Simulation summary

Crystal	Symmetry	Case	Functional	Surface energy per unit area [J m⁻²]
AgInW2O8	P2/c	(1 0 0) surface, terminated by half a layer of Ag, with O beneath	DFT-r2SCAN	0.6
NiB	I41/amd	(1 1 0) surface, NiB-terminated, with NiB beneath	DFT-r2SCAN	1.6